Simulation summary

monoclinic PdAu₈In₂ (space group No. 12) was studied in r2SCAN, where its optical reflectivity R at 450 nm equals 56 %, its optical reflectivity R at 550 nm equals 66 %, its optical reflectivity R at 633 nm equals 71 % and its optical reflectivity R at 650 nm equals 72 %.
Within r2SCAN, cubic MgPtCuAl (space group No. 216) is found to have an optical reflectivity R at 450 nm of 48 %, an optical reflectivity R at 550 nm of 43 %, an optical reflectivity R at 633 nm of 74 % and an optical reflectivity R at 650 nm of 78 %.
MnFeAl2 (space group Cmmm) was studied in r2SCAN, where its optical reflectivity R at 450 nm equals 51 %, its optical reflectivity R at 550 nm equals 53 %, its optical reflectivity R at 633 nm equals 52 % and its optical reflectivity R at 650 nm equals 52 %.
hexagonal Zr₆CoSi₂ (space group No. 189) was studied in r2SCAN, where its optical reflectivity R at 450 nm equals 51 %, its optical reflectivity R at 550 nm equals 54 %, its optical reflectivity R at 633 nm equals 53 % and its optical reflectivity R at 650 nm equals 55 %.
tetragonal Mg₃Ni₄In (space group No. 123) was studied in r2SCAN, where its optical reflectivity R at 450 nm equals 40 %, its optical reflectivity R at 550 nm equals 47 %, its optical reflectivity R at 633 nm equals 58 % and its optical reflectivity R at 650 nm equals 59 %.
tetragonal Sr₂MgCu₄Ga₃ (space group No. 115) was studied in r2SCAN, where its optical reflectivity R at 450 nm equals 59 %, its optical reflectivity R at 550 nm equals 72 %, its optical reflectivity R at 633 nm equals 70 % and its optical reflectivity R at 650 nm equals 70 %.
Within r2SCAN, cubic Ca₂Au₆Si (space group No. 225) is found to have an optical reflectivity R at 450 nm of 73 %, an optical reflectivity R at 550 nm of 65 %, an optical reflectivity R at 633 nm of 66 % and an optical reflectivity R at 650 nm of 66 %.
monoclinic Y₃Au₄Si₂ (space group No. 12) was studied in r2SCAN, where its optical reflectivity R at 450 nm equals 41 %, its optical reflectivity R at 550 nm equals 53 %, its optical reflectivity R at 633 nm equals 58 % and its optical reflectivity R at 650 nm equals 59 %.
Within r2SCAN, tetragonal MoRu₃Ga₂ (space group No. 123) is found to have an optical reflectivity R at 450 nm of 55 %, an optical reflectivity R at 550 nm of 55 %, an optical reflectivity R at 633 nm of 53 % and an optical reflectivity R at 650 nm of 53 %.
Within r2SCAN, rhombohedral BaCa₂MgZn₄ (space group No. 166) is found to have an optical reflectivity R at 450 nm of 56 %, an optical reflectivity R at 550 nm of 66 %, an optical reflectivity R at 633 nm of 68 % and an optical reflectivity R at 650 nm of 69 %.
Within r2SCAN, V5Ru3 (space group Cmmm) is found to have an optical reflectivity R at 450 nm of 63 %, an optical reflectivity R at 550 nm of 60 %, an optical reflectivity R at 633 nm of 60 % and an optical reflectivity R at 650 nm of 60 %.
CaPtGaAl2 (space group I4mm) was studied in r2SCAN, where its optical reflectivity R at 450 nm equals 55 %, its optical reflectivity R at 550 nm equals 63 %, its optical reflectivity R at 633 nm equals 66 % and its optical reflectivity R at 650 nm equals 65 %.
hexagonal Ta₆MnSn₂ (space group No. 189) was studied in r2SCAN, where its optical reflectivity R at 450 nm equals 51 %, its optical reflectivity R at 550 nm equals 53 %, its optical reflectivity R at 633 nm equals 54 % and its optical reflectivity R at 650 nm equals 54 %.
Within r2SCAN, rhombohedral Sc₂SnC (space group No. 166) is found to have an optical reflectivity R at 450 nm of 44 %, an optical reflectivity R at 550 nm of 53 %, an optical reflectivity R at 633 nm of 56 % and an optical reflectivity R at 650 nm of 56 %.
CaPt4Ga2 (space group P42/mnm) was studied in r2SCAN, where its optical reflectivity R at 450 nm equals 54 %, its optical reflectivity R at 550 nm equals 56 %, its optical reflectivity R at 633 nm equals 53 % and its optical reflectivity R at 650 nm equals 54 %.
Within r2SCAN, tetragonal Sc₃MgRu₂ (space group No. 123) is found to have an optical reflectivity R at 450 nm of 46 %, an optical reflectivity R at 550 nm of 47 %, an optical reflectivity R at 633 nm of 50 % and an optical reflectivity R at 650 nm of 51 %.